Calculations on Rh3Ti2Y (P4/mmm) with HISS+SOC yield a theoretical electronic band gap of 0.00 eV. With DFT-LDA, we obtain for S2Sc3Te2 (C2/m) (remark: doubtful: it includes the strain energy of another functional's geometry) an E_form of -1.71 eV per atom. With r2SCAN meta-GGA, we obtain for LiRhSnTi (F-43m) an E_form of -0.73 eV per atom. Calculations on Pb3Se4Sr (Cmmm) with r2SCAN meta-GGA yield a lowest zone-center optical phonon frequency (negative if imaginary) of 24.40 cm⁻¹. With DSH, we obtain for SrPdO3 (P63mc) a theoretical electronic band gap of 4.75 eV. Calculations on Zn4BiTeSBr (I-4m2) with DFT (PBEsol) yield a DOS near EF (about ±0.2 eV) of 0.294 states/eV per atom. Calculations on In2SSe (R3m) with DFT (PBEsol) yield an E_form of -0.44 eV per atom. Calculations on FeSiY (P4/nmm) with DFT (PBEsol) (remark: without LO-TO splitting) yield a highest Γ-point phonon frequency of 393 cm⁻¹. Calculations on HfNbSi2C4 (P3m1) with PBEsol+DMFT yield a max. long-lived d moment (PM state) of 0.081 μB, an instantaneous d-shell moment (maximum over sites) of 1.606 μB and a QP mass enhancement of 1.036. Calculations on Ga2SSe2 (Cm) with r²SCAN+rVV10 yield an E_form of -0.67 eV per atom. With AM05, we obtain for monoclinic AlNbO4 (+2% biaxial strain in the (001) plane, other dimensions held) a theoretical electronic band gap of 3.53 eV. With QSGW, we obtain for Mg2SeTe (P3m1) (-0.5% biaxial strain in the (0001) plane) a theoretical minimum direct band gap of 3.714 eV.